Calculated properties

We ran LDA on tetragonal CuSrO2 and found that its density of electronic states g(E) within roughly 0.4 eV on either side of the Fermi level is 0.240 states/eV per atom.
When YB4 in P4/mbm, no. 127 is calculated with r2SCAN, the density of electronic states g(E) within roughly 0.4 eV on either side of the Fermi level is 0.111 states/eV per atom.
We ran HSE06 on a N_C center (next to 6 Ti) in Ga2TaTi3C2 in P3m1, no. 156 (1/8 substitution) and found that its density of electronic states g(E) within roughly 0.4 eV on either side of the Fermi level is 0.227 states/eV per atom.
We ran r2SCAN+SOC on a C_N center (site 1 of 2) in Hf4SiN3 in P63/mmc, no. 194 (1/18 substitution) (remark: doubtful: the k-mesh, or the interpolation on it, may be too coarse) and found that its density of electronic states g(E) within roughly 0.4 eV on either side of the Fermi level is 0.339 states/eV per atom.
We ran HSE06 on Ag substituting for Pt (10-fold site) in Pt8Al2Si in P-1 (1 in 24) and found that its density of electronic states g(E) within roughly 0.4 eV on either side of the Fermi level is 0.295 states/eV per atom.
We ran HSE06 on a Sc_Pt center in 1T-PtSe2 (1/9 substitution) and found that its density of electronic states g(E) within roughly 0.4 eV on either side of the Fermi level is 0.142 states/eV per atom.
We ran rMS-RPBEl on Re substituting for Au in L12 AuCu3 in Pm-3m (1 in 8) and found that its density of electronic states g(E) within roughly 0.4 eV on either side of the Fermi level is 0.377 states/eV per atom.
We ran LDA (VWN) on an Au_Ru⁰ center (site 2 of 3) in Ga6AuRu5 in Immm, no. 71 (24 atoms/cell) and found that its density of electronic states g(E) within roughly 0.4 eV on either side of the Fermi level is 0.286 states/eV per atom.
When NiTaSi in Pnma, no. 62 is calculated with MVS, the density of electronic states g(E) within roughly 0.4 eV on either side of the Fermi level is 0.538 states/eV per atom.
When a Mg_i⁰ center in Al3ZnMg3Ge2 in P31m, no. 157 (27 atoms/cell) is calculated with EV93, the density of electronic states g(E) within roughly 0.4 eV on either side of the Fermi level is 0.342 states/eV per atom.
When a Pt_Ir⁰ center in PtIrYSi2 in P4/nmm, no. 129 (40 atoms/cell) is calculated with r2SCAN+SOC, the density of electronic states g(E) within roughly 0.4 eV on either side of the Fermi level is 0.308 states/eV per atom.
We ran r2SCAN+SOC on a He_i⁰ center in Ga2Cu2LaMg in C2/m, no. 12 (24 atoms/cell) and found that its density of electronic states g(E) within roughly 0.4 eV on either side of the Fermi level is 0.458 states/eV per atom.
When an In_Ru⁰ center in In5RuLa in P4/mmm, no. 123 (28 atoms/cell) is calculated with HSE06, the density of electronic states g(E) within roughly 0.4 eV on either side of the Fermi level is 0.345 states/eV per atom.
When a Fe_Ni center (13-fold site) in Ni6Ge2Si in P-62m, no. 189 (1/18 substitution) is calculated with PBEsol, the density of electronic states g(E) within roughly 0.4 eV on either side of the Fermi level is 0.542 states/eV per atom, the spin polarisation near the Fermi level is -15.29 %, the total spin moment per cell is 2.024 Bohr magnetons and the max. atomic spin moment ms is 1.861 Bohr magnetons.
We ran r2SCAN on Hg substituting for Zn (next to 6 Pd and 8 Zn) in Pd2Zn3 in R-3m (1 in 21) (remark: doubtful) and found that its density of electronic states g(E) within roughly 0.4 eV on either side of the Fermi level is 0.214 states/eV per atom.
When a N_C center in InNb4C2Se in P-6m2, no. 187 (doped with 12.5% nitrogen) is calculated with LAK, the density of electronic states g(E) within roughly 0.4 eV on either side of the Fermi level is 0.432 states/eV per atom.
When GaAl5Ag3Pd3La3 in P2, no. 3 (two widely spaced dopants) is calculated with PBEsol, the density of electronic states g(E) within roughly 0.4 eV on either side of the Fermi level is 0.662 states/eV per atom and the pair association energy (negative favors association) is 0.011 eV.
When CoFe5 in P-1, no. 2 is calculated with HSE06, the density of electronic states g(E) within roughly 0.4 eV on either side of the Fermi level is 0.408 states/eV per atom, the spin polarisation near the Fermi level is -47.47 % and the max. atomic spin moment ms is 3.188 Bohr magnetons.
When a Nb_Ti center (next to 8 Ti, 2 W and 4 Zn) in Zn2WTi5 in I4/mmm, no. 139 (1/20 substitution) is calculated with PBEsol, the density of electronic states g(E) within roughly 0.4 eV on either side of the Fermi level is 1.242 states/eV per atom.
We ran r2SCAN on a Ti_Zr⁰ center in ordered Zr0.5Ti0.5N in P-3m1, no. 164 (32 atoms/cell) and found that its density of electronic states g(E) within roughly 0.4 eV on either side of the Fermi level is 0.347 states/eV per atom.
We ran PBEsol on a Hf_Zr center (8-fold site) in Pb3Zr5Te in P63/mcm, no. 193 (1/20 substitution) and found that its density of electronic states g(E) within roughly 0.4 eV on either side of the Fermi level is 0.510 states/eV per atom.
When Al5Ni2Ru3 in P2/m, no. 10 is calculated with r2SCAN, the density of electronic states g(E) within roughly 0.4 eV on either side of the Fermi level is 0.267 states/eV per atom.
We ran PBEsol on a P_Sb center in SnCu2SrSb2 in P-3m1, no. 164 (1/8 substitution) and found that its density of electronic states g(E) within roughly 0.4 eV on either side of the Fermi level is 0.224 states/eV per atom.
We ran SOGGA on a neutral Al-on-Sc antisite in Sc3AgAl3Ge2 in P31m (27-atom cell) and found that its density of electronic states g(E) within roughly 0.4 eV on either side of the Fermi level is 0.489 states/eV per atom.